KNbB₂O₆ in Cc, no. 9; DFT (r2SCAN); high-frequency dielectric constant 3.24
BiSbO₂I₂ in P4mm, no. 99; r²SCAN+rVV10, averaged at 300 K; mean hole effective mass m_h* 0.85 m₀
CdInGaTe₄ in I-4, no. 82; GW (G0W0 from r²SCAN); computed band gap 2.03 eV
Na₅AuSe₁₂ in P2₁, no. 4; r²SCAN, of the electrons alone, at long wavelengths; optical anisotropy Δn 0.096; refraction index 2.665
Ru₃Be in P4/mmm, no. 123; time-dependent r²SCAN; energy loss at the strongest EEL peak by time-dependent density functional theory 29.2 eV
TbSc4S5 in C2/m; isotropic Eliashberg theory in r²SCAN; superconducting critical temperature T_c from the isotropic Eliashberg equations 7.1 K
SrBi3 in Pm-3m; DFT (r2SCAN); average volume per atom 32.2 Å³ per atom
CsAc2CuSeS3 in Cmcm; hybrid DFT (HSE06); computed lowest direct bandgap 2.40 eV